Computed values

Q: What does hybrid DFT (HSE06) give for a Si dangling bond (backed by two Ge and one O) with added F near the interface of HfO2/SiO2 on Si0.75Ge0.25(001) strained to Si (0.4-Å depth in Si0.75Ge0.25 relative to interface 4, where the lower (001) face of Si0.75Ge0.25 meets SiO2) (remark: one site in one model; the site was built around H, so may be tight; a lower structure may be missing; not checked against measurements)?
A: The binding energy (positive if bound) relative to interstitial F 6.5 Å into the Si0.75Ge0.25 (Fermi level at the VBM of Si0.75Ge0.25) is 3.18 eV, the binding energy (positive if bound) relative to interstitial F 6.5 Å into the Si0.75Ge0.25 (Fermi level at mid-gap of Si0.75Ge0.25) is 3.64 eV and the binding energy (positive if bound) relative to interstitial F 6.5 Å into the Si0.75Ge0.25 (Fermi level at the CBM of Si0.75Ge0.25) is 3.31 eV.